DFT results

otherwise H-covered Si(110), band of the antisymmetric deformation of SiH3 bonded to Ge (2 modes per cell) at the reacting site before the step SiH3* → SiH* + H2(g) (at two bonded surface atoms (Ge-SiH3 and Ge-H)), 1.3 nm² cell / r2SCAN+rVV10 / mean harmonic wavenumber weighted by IR intensity: 939 cm⁻¹ / harmonic wavenumber after deuteration (H → D): 673 cm⁻¹